ωB97M-V//ωB97X-D3(BJ) run on breakup of the free negative ion GaFCl2⁻ into GaFCl and Cl⁻ fragments (remark: not checked against measurements) finished: 0 K dissociation energy = 2.41 eV
ωB97M-V//ωB97X-D3(BJ) run on gas-phase fragmentation pathway [CH]⁻ → [H]⁻ + C (remark: not checked against measurements) finished: 0 K dissociation energy = 3.93 eV
ωB97M-V//ωB97X-D3(BJ) run on the gas-phase dissociation SiH2(SH)⁻ → SiH2 + SH⁻ (remark: not checked against measurements) finished: 0 K dissociation energy = 2.27 eV
ωB97M-V//ωB97X-D3(BJ) run on gas-phase fragmentation of the loose ion–neutral complex AlCl3(OH2)⁻ to Cl⁻ + AlCl2(OH2) (remark: not checked against measurements) finished: 0 K dissociation energy = 2.57 eV